In the lab, unstrained SiO2 (amorphous, fused silica) shows a band gap of 9.0 eV (298 K). We ran HSE06@PBE on beta-quartz silicon(IV) oxide ((10-10)-plane biaxial strain: -0.8%) and found that its calculated band-gap energy is 7.42 eV.
We ran LDA on Hg2MgSTe2 in Imm2 (+2% uniaxial strain along [100], other dimensions held) and found that its strain energy Es is 2.680 meV atom⁻¹ and its axial stress under uniaxial loading (tensile positive) is 1.596 GPa.
In experiments on MgTiO3 (R-3), the formation enthalpy is -1576.2 kJ/mol. We ran PBE on ilmenite magnesium titanium trioxide and found that its ΔHf is -2.95 eV/atom.
When a freestanding sheet of ordered MoSe0.5S1.5 (-0.8% in-plane biaxial strain) is calculated with PW91, the conduction band minimum below the vacuum level is 4.12 eV.